First-principles data

At the HSE level, KNa$_2$Sn$_2$Br$_7$ (Imm2) shows a computed least direct gap of 1.52 eV, a computed band gap with spin-orbit coupling of 1.32 eV and a computed least direct gap with spin-orbit coupling of 1.32 eV.
According to HSE, PtSnO$_4$ (I4$_1$md) has a computed least direct gap of 2.65 eV, a computed band gap with spin-orbit coupling of 2.64 eV and a computed least direct gap with spin-orbit coupling of 2.73 eV.
At the HSE level, TeS$_7$Br$_2$ (Pnma) shows a computed least direct gap of 2.94 eV, a computed band gap with spin-orbit coupling of 2.85 eV and a computed least direct gap with spin-orbit coupling of 2.87 eV.
At the HSE level, Pr$_3$SiN$_3$Se$_2$ (R$\bar{3}$) (remark: 4f levels left out) shows a computed least direct gap of 3.00 eV.